Computed values

| compound | case | theory | remark | result |
|---|---|---|---|---|
| Ta at the Σ5 (001) twist grain boundary in fcc Rh | one solute atom per 0.72 nm² | RPBE | the same calculation in r2SCAN missed its lab check | minimum segregation energy over all sites, relative to a substitutional site in bulk Rh (negative if bound) -0.17 eV |
| titanium at the coincidence-lattice interface of rhodium (111) with the tantalum-terminated (0001) face of WC-type TaN | A = 1.00 nm² per solute, coincidence lattice of 16:13 surface meshes, azimuthal rotation 13.9°, TaN strained by 1.5% and 1.5% | RPBE | not checked against measurements; an idealized interface, with no sites tried inside the TaN | minimum segregation energy over all sites, relative to a substitutional site in bulk Rh (negative if bound) 0.15 eV |
| Mn at the Rh(111)/β-Si3N4(0001) coincidence interface | Rh-site substitutional solute 0.9 Å off the interface plane, 1 solute per 1.56 nm², 25:3 surface-cell ratio, 30° in-plane rotation, Si3N4 under 2% and 2% strain | DFT-r2SCAN | not checked against measurements; an idealized interface, with no sites tried inside the Si3N4 | solute segregation energy, referenced to a substitutional site in bulk Rh (negative values favour segregation) -0.38 eV |
| Mn at the Rh(111)‖3C-SiC(111) coincidence interface, SiC being Si-terminated | solute occupying the most compressed Rh site, one per 0.75 nm², surface cells matched 4:3, rotated by 30°, SiC strained 0.7% and 0.7% | DFT-r2SCAN | not checked against measurements; an idealized interface, with no sites tried inside the SiC | solute segregation energy, referenced to a substitutional site in bulk Rh (negative values favour segregation) -0.08 eV |
| Cl segregant at the N-terminated Rh(111)/TiN(111) coincidence interface | Rh-site substitutional solute 1.0 Å off the interface plane, 1 solute per 1.00 nm², 16:13 surface-cell ratio, 13.9° in-plane rotation, TiN under -0.4% and -0.4% strain | DFT-r2SCAN | not checked against measurements; an idealized interface, with no sites tried inside the TiN | solute segregation energy, referenced to a substitutional site in bulk Rh (negative values favour segregation) -0.45 eV |
| Ni at the Rh/SiO2 coincidence phase boundary, (111) plane of Rh against the O-terminated (0001) plane of α-quartz SiO2 | solute replacing the most open Rh atom, one per 0.81 nm², 13:4 surface-cell coincidence, 13.9° rotation, strain on SiO2 -1.5% and -1.5% | DFT-r2SCAN | not checked against measurements; an idealized interface, with no sites tried inside the SiO2 | solute segregation energy, referenced to a substitutional site in bulk Rh (negative values favour segregation) -0.26 eV |
| S segregant at the Al-terminated Rh(111)/α-Al2O3(0001) coincidence interface | most stable interstitial site, one solute atom per 0.75 nm², matched at 3:1 surface cells, rotated by 30°, Al2O3 strained by -2.2% and -2.2% | DFT-r2SCAN | not checked against measurements; an idealized interface, with no sites tried inside the Al2O3; the cell's two interfaces act on each other across the thin layer; the host has moments that may be an artifact | solute segregation energy, referenced to a substitutional site in bulk Rh (negative values favour segregation) 0.85 eV |